DFT results

V2MoS6 [P-1], at the lattice parameters of V2MoSe6 / hybrid DFT (HSE06) (remark: doubtful) / computed band gap: 0.31 eV
V2Pt3S4Se6 [P3m1], (0001) plane strained biaxially by -0.75% / r2SCAN+D3(BJ) / computed band gap: 0.00 eV
Mg3HfTi2Ag6 [Cmmm], -2% uniaxial strain parallel to [100] / hybrid DFT (HSE06) / computed band gap: 0.00 eV
NbRe3S4Se4 [P-6m2] / HSE06+D3(BJ) / computed band gap: 0.00 eV
Sr2LaTaO6 [C2/m], (001) plane strained biaxially by -2% / hybrid DFT (HSE06) / computed band gap: 5.05 eV
BaSrSn2Br12 [R-3m] / PBEsol0 / computed band gap: 2.96 eV
RbAg2AuS2 [C2/c] / hybrid DFT (HSE06) / computed band gap: 2.58 eV
Mo3Ir2NiSi3 [P3m1] / DFT (LDA) / computed band gap: 0.00 eV